Crystal, System, Functional, Remark, Binding energy E_b of the oxygen 1s level with respect to the vacuum level of the surface without adsorbates (calibrated to one measured line) [eV], ΔE_B(O 1s) relative to the substrate line [eV], Initial-state part of BE(O 1s) − BE(substrate O 1s) [eV], Final-state (screening) contribution to the O 1s binding energy shift from the substrate line [eV]
α-cristobalite SiO₂(101) surface with 4.9 single silanol groups per nm², "surface O atom (bonded to Si, and to In of the adsorbate; accepting an H bond from O; 0.4 Å below the adsorbate-free surface's top heavy atom) beside the adsorbed product of the step O-InMe2* + NH3 → O-InMe(NH2)* + CH4 (earlier: InMe3 binds at O-H and loses Me as CH4), adsorbate coverage of 0.61 per nm²", r2SCAN ΔSCF on r2SCAN+rVV10 geometries, "its lab check passed, but had no case like this; the product may have lower forms", 536.55, -1.42, -0.78, -0.64